First-principles data

According to SevenNet-0 (machine-learned potential), Pb4Cd2Se5S (C2/m) (remark: doubtful: the cell and its end members may not have kept one structure) has a ΔE_mix vs. Immm Pb2CdS3 and Immm Pb2CdSe3 of 1.809 meV atom⁻¹.